When a Cu interstitial paired with Hf-site In (Cuᵢ–In_{Hf}) in monoclinic HfO₂ in #14 (charge state +2) is calculated with r2SCAN (remark: such values missed their lab check), the O 1s core-electron binding energy shift ΔCEBE referenced to defect-free bulk (initial-state model, mean of 2 atoms at a distance of 1.6 Å from the defect centre) is 1.65 eV, the initial-state O 1s BE shift vs. pristine bulk (one atom, 2.1 Å from defect center) is 0.34 eV, the initial-state O 1s BE shift vs. pristine bulk (one atom, 2.4 Å from defect center) is 0.22 eV, the initial-state ΔEB(O 1s), defective minus perfect crystal, for a single atom 2.7 Å from the defect centre (lower signed value of 2 site types there) is 0.28 eV, the initial-state O 1s core-level binding energy shift relative to the pristine crystal for an atom 2.7 Å from the defect center (higher value of 2 inequivalent site types at that distance) is 1.82 eV and the initial-state O 1s BE shift vs. pristine bulk (one atom, 2.8 Å from defect center) is 1.78 eV.